Simulation summary

At the rev-vdW-DF2 level, a substitutional W impurity at the vanadium site (W_{V}) in C4TiVZr2 (R3m, #160) (1 out of 4) shows an electronic density of states near the Fermi level (within about 0.4 eV) of 0.287 states/eV per atom.

At the HSE06 level, Au4CaPd2 (I4/mmm, #139) shows an electronic density of states near the Fermi level (within about 0.4 eV) of 0.252 states/eV per atom.

At the HSE06 level, a substitutional Al impurity at the In site (Al_{In}) in Ag3BaIn4 (P4/mmm, #123) (6.25% Al doping) shows an electronic density of states near the Fermi level (within about 0.4 eV) of 0.392 states/eV per atom.

According to SG4, a substitutional As impurity at the Ag site (As_{Ag}) in L12 AgPt3 (Pm-3m, #221) (1 out of 8) has an electronic density of states near the Fermi level (within about 0.4 eV) of 0.833 states/eV per atom.